Simulation summary

We ran PBEsol+DMFT on tetragonal MnPt3 (P4/mmm, No. 123) (+2.4% equibiaxial strain in (001), other strain components zero) and found that its calculated band gap is 0.00 eV.
When triclinic C20H17N3O3 (P1, No. 1) (at 1 GPa) is calculated with DD-PBE0, the calculated band gap is 5.29 eV.